Computed values

peroxide O-O bond arising from self-trapping of holes (net charge +2) in low-density InGaZnO$_{4}$ glass (ρ = 4.75 g·cm⁻³), within a few Å of an O site at E$_{V}$, initially d(O–Zn) = 1.91, 1.98 Å and d(O–In) = 2.06 Å by DD-PBE0 (remark: a learned potential made the glass; not checked against measurements, and a related check on crystals missed; one site in one model) → transition level below conduction band (+2/0) 2.64 eV, transition level above valence band (+2/0) 1.63 eV